{"compound": "first intermediate in the aqueous cleavage of the Si-O bond of Si(OSiH3)2(OCH3)-OSiH3 (a cluster model of SiO2) by water", "system": "3 further explicit waters, in pure water, associative path; at this point: adduct", "method": "ωB97M-V/SMD//B3LYP-D4", "Si-O WBO (bond to leaving group)": 0.70, "IAO atomic charge at the Si centre [e]": 1.86, "q_IAO(leaving O) [e]": -1.01}